## WF6 adsorbed on bare Nb(110), coverage 0.81 per nm², intact
rev-vdW-DF2 results
remark: partly dissociated, with a bond stretched by over 18%; at best metastable, as a reacted form is lower in r2SCAN+rVV10
shortest bond from adsorbate W to surface Nb: 2.83 Å